First-principles data

When cubic YRuIn3 (Pm-3m, no. 221) is calculated with SOGGA, the density of states within about 0.4 eV of the Fermi energy is 0.454 states/eV per atom.

We ran PET-OMAD-S (machine-learned potential) on W2SiGe3 (Amm2) and found that its E_form is 0.09 eV atom⁻¹.

We ran DFT-PBEsol on tetragonal SrMg2Ir4Si4 (I-42m, no. 121) and found that its unit-cell parameter a is 6.973 Å and its length of lattice vector c is 8.026 Å.

When the (110) surface plane of cubic ScAu (Pm-3m, no. 221) (d_slab = 14.2 Å) is calculated with DFT-r2SCAN (remark: doubtful: the cells may differ in a second way, such as a distortion that only some of them made, so their differences needn't come from the stated change), the mean nearest-neighbour distance is 2.850 Å and the separation of the closest pair of atoms is 2.803 Å.

We ran DFT (LDA) on the (11-20) surface plane of hexagonal Ti2In (P63/mmc, no. 194) (d_slab = 4.7 Å) (remark: doubtful: it includes the strain energy of another functional's geometry) and found that its surface energy γ is 1.74 J m-2.

We ran DFT (LDA) on the (10-11) surface plane of rhombohedral Mo6Ni7 (R-3m, no. 166) (d_slab = 8.0 Å) (remark: doubtful: it includes the strain energy of another functional's geometry) and found that its surface energy γ is 3.45 J m-2.

We ran rSCAN on the Vac_Pt^0 defect (site 4 of 4) in tetragonal Ti2Pt9In (P4/mmm, no. 123) (24-atom cell, μi = μi(pure element)) (remark: doubtful: it includes the strain energy of another functional's geometry) and found that its ΔEf is 1.49 eV.

We ran BEEF-vdW on orthorhombic La2WN4 (Fddd, no. 70) (remark: doubtful: it includes the strain energy of another functional's geometry) and found that its E_form is -1.21 eV atom⁻¹.

When the Na_Sr defect (next to 6 Au and 12 Pd) in orthorhombic Sr2Pd5Au5 (Pmmm, no. 47) (1/4 substitution) is calculated with SCAN+rVV10, the density of states within about 0.4 eV of the Fermi energy is 0.515 states/eV per atom.

We ran DFT-r2SCAN on orthorhombic Mg2CdZn2Se5 (Imm2, no. 44) and found that its E_form is -1.07 eV atom⁻¹.

We ran vdW-DF3-opt2 on the Sr_Bi defect (site 2 of 2) in trigonal GeBi4Te7 (P-3m1, no. 164) (1/16 substitution) (remark: doubtful: it includes the strain energy of another functional's geometry) and found that its substitutional energy is -2.25 eV.

When PtI2Br (C2/c) is calculated with DFT-PBEsol, the E_form is -0.38 eV atom⁻¹.

We ran DFT-PBEsol on Ti4TaRu5 (P4/mmm) (remark: doubtful) and found that its density of states within about 0.2 eV of the Fermi energy is 0.430 states/eV per atom.

We ran DFT-PBEsol on Sc substituting for Ti in Mg2TiO4 (P4122) (1 in 4) and found that its net spin magnetization integrated over the cell is 0.972 μ_B and its highest spin magnetic moment among all atomic sites is 0.151 μ_B.

When the (10-10) surface plane of trigonal Pt3Bi4Te2 (P31m, no. 157) (d_slab = 12.2 Å) is calculated with DFT-HSE06, the theoretical band-gap energy is 0.00 eV.

When orthorhombic Zr8N8Te3Se (Imm2, no. 44) is calculated with DFT-PBEsol, the theoretical band-gap energy is 0.00 eV.

When the (10-10) surface plane of hexagonal Sc3Rh2PdGa3 (P-62m, no. 189) (d_slab = 18.6 Å) is calculated with optB88-vdW (remark: doubtful), the density of states within about 0.2 eV of the Fermi energy is 0.690 states/eV per atom.

We ran DFT-r2SCAN on rhombohedral YScO2 (R-3m, no. 166) and found that its unit-cell parameter a is 3.558 Å and its length of lattice vector c is 18.29 Å.

We ran DFT-PBEsol on the Na_Ge defect in hexagonal Sc5Ge3 (P63/mcm, no. 193) (1/12 substitution) and found that its substitutional energy is 4.51 eV.

We ran DFT-PBEsol on hexagonal W6Co3NiAl6 (P-6, no. 174) and found that its atomic volume is 14.2 A^3/atom.

We ran DFT (LDA) on an isolated sheet of Ge2S3Te (remark: doubtful) and found that its E_vac − EF is 5.57 eV.

We ran rVV10 on an isolated sheet of triclinic TiS2I2 (P-1, no. 2) (2L) and found that its theoretical band-gap energy is 0.71 eV.

We ran PBEsol+SOC on the (11-20) surface of TlCrOsO6 (P312) (5.1 Å film) and found that its conduction band minimum below the vacuum level is 5.08 eV.

When the (100) surface plane of orthorhombic Nb4Pt (Fmmm, no. 69) (d_slab = 6.9 Å) is calculated with DFT-PBEsol, the E_vac − EF is 3.90 eV.